First-principles data

Q: What does optB86b-vdW on r2SCAN geometries give for vanadium diffusing by the vacancy mechanism in RuAl (Pm-3m) (substituting for Al, as a complex with a vacant Al site) (remark: the same calculation in r2SCAN missed its lab check; a lower, disordered structure isn't counted; a lower path may be missing; the vacancy wasn't relaxed in its final electronic state)?
A: The activation energy of diffusion at a fixed vacancy concentration is 3.45 eV.

Task: estimate the binary-encounter-Bethe (BEB) theory on G0W0 levels//ωB97X-D3(BJ) result for gaseous Te(vinyl)2 (name: divinyltellurium) (remark: not checked against measurements).
Answer: total electron-impact ionization cross section at 8 eV 0.108 Å², total electron-impact ionization cross section at 10 eV 0.833 Å², total electron-impact ionization cross section at 12 eV 2.02 Å², total electron-impact ionization cross section at 15 eV 4.25 Å², total electron-impact ionization cross section at 20 eV 7.83 Å² and total electron-impact ionization cross section at 30 eV 12.7 Å²